Simulation summary

ScZrCo2 (space group Fm-3m) by r²SCAN (remark: doubtful) -> magnetization M 0.30 μ_B/atom
orthorhombic TaNbSbO7F (space group Amm2, #38) by PBEsol -> me* 0.32 m0
monoclinic YHOSe (space group P21/m, #11) by OFR2 (remark: doubtful: it includes the strain energy of another functional's geometry) -> heat of formation -2.06 eV per atom
petedunnite (CaZnSi2O6) (space group C2/c, #15), germanium-for-silicon substitution, 1 of 8 replaced by HSE06 -> computed largest gap near EF 5.860 eV, computed energy of the lowest unoccupied state relative to the highest occupied state 5.860 eV